Computed values

* hexagonal K3LuSi2O7 (P63/mmc, #194): r2SCAN density 3.86 g/cc, energy above the convex hull of competing phases -59 meV/atom, E_coh per atom 5.71 eV/atom
* Cs2ZrF6 (P-3m1): r2SCAN density 4.43 g/cc, energy above the convex hull of competing phases -36 meV/atom, E_coh per atom 5.06 eV/atom
* monoclinic K2PO4 (C2/m, #12): r2SCAN density 2.63 g/cc, energy above the convex hull of competing phases 41 meV/atom, E_coh per atom 4.58 eV/atom
* hexagonal ScIrAs (P-62m, #189): PBE density 10.34 g/cc, energy above the convex hull of competing phases -7 meV/atom, E_coh per atom 5.77 eV/atom, density of states at the Fermi energy 0.59 per eV per atom
* tetragonal Ca2ZnSi2O7 (P-421m, #113): r2SCAN+rVV10 density 3.46 g/cc, energy above the convex hull of competing phases 5 meV/atom, E_coh per atom 6.01 eV/atom [measured: density 3.357 g/cm³ (melilite, 298 K, X-ray density)]
* rhombohedral LiTaN2 (R-3m, #166): r2SCAN density 8.61 g/cc, E_coh per atom 6.01 eV/atom
* α-NaVO3: r2SCAN density 2.92 g/cc, energy above the convex hull of competing phases -45 meV/atom, E_coh per atom 5.36 eV/atom [measured: density 2.91 g/cm³ (α, monoclinic, single crystal, directly measured)]
* LaTaO4 (Cmc21): r2SCAN density 7.76 g/cc, energy above the convex hull of competing phases 6 meV/atom
* orthorhombic KVO2(OH)2 (P212121, #19): r2SCAN density 2.42 g/cc, energy above the convex hull of competing phases 29 meV/atom, E_coh per atom 4.65 eV/atom
* tetragonal KAlGe (P4/nmm, #129): r2SCAN density 3.02 g/cc, energy above the convex hull of competing phases -85 meV/atom, E_coh per atom 3.05 eV/atom, density of states at the Fermi energy 0.15 per eV per atom
* trigonal NiRh2Te6 (P-31m, #162): r2SCAN density 7.79 g/cc, energy above the convex hull of competing phases 14 meV/atom, E_coh per atom 3.61 eV/atom, density of states at the Fermi energy 0.42 per eV per atom
* trigonal Zr2CBi2 (P-3m1, #164): r2SCAN density 8.76 g/cc, E_coh per atom 5.37 eV/atom, density of states at the Fermi energy 0.33 per eV per atom
* PdAgZn2 (Fm-3m): r2SCAN density 9.78 g/cc, energy above the convex hull of competing phases 34 meV/atom, E_coh per atom 2.78 eV/atom, density of states at the Fermi energy 0.29 per eV per atom
* monoclinic K3AlO3 (C2/m, #12): r2SCAN density 2.66 g/cc, energy above the convex hull of competing phases -20 meV/atom, E_coh per atom 4.27 eV/atom
* orthorhombic Mg3PN (Pnma, #62): r2SCAN+rVV10 density 2.73 g/cc, energy above the convex hull of competing phases -32 meV/atom, E_coh per atom 3.68 eV/atom
* rhombohedral CuZnF3 (R-3c, #167): r2SCAN density 5.39 g/cc, energy above the convex hull of competing phases 176 meV/atom, E_coh per atom 3.53 eV/atom
* trigonal Ra2CaF6 (P-3, #147): r2SCAN density 6.41 g/cc, energy above the convex hull of competing phases 30 meV/atom, E_coh per atom 5.24 eV/atom
* calcite-type GaBO3: r2SCAN density 4.98 g/cc, energy above the convex hull of competing phases -28 meV/atom, E_coh per atom 5.85 eV/atom
* hexagonal Ni2Sn (P63/mmc, #194): r2SCAN density 9.61 g/cc, energy above the convex hull of competing phases 84 meV/atom, E_coh per atom 4.28 eV/atom, density of states at the Fermi energy 0.60 per eV per atom
* NiAsSe (P213): r2SCAN density 7.08 g/cc, energy above the convex hull of competing phases -12 meV/atom, E_coh per atom 3.66 eV/atom, density of states at the Fermi energy 0.52 per eV per atom [measured: NiAsSe (jolliffeite, Pa-3): density 7.1 g/cm³]
* cubic Li2ZnH4 (Fd-3m, #227): r2SCAN density 2.30 g/cc, energy above the convex hull of competing phases 26 meV/atom, E_coh per atom 2.25 eV/atom
* Ni4CdB4 (Pmmn): r2SCAN density 7.80 g/cc, energy above the convex hull of competing phases 41 meV/atom, E_coh per atom 5.12 eV/atom, density of states at the Fermi energy 0.28 per eV per atom
* Ir6Sn5B2 (P-62m): LDA density 14.09 g/cc, density of states at the Fermi energy 0.21 per eV per atom
* SmPdIn (P-62m): r2SCAN density 9.10 g/cc, energy above the convex hull of competing phases -42 meV/atom, density of states at the Fermi energy 0.90 per eV per atom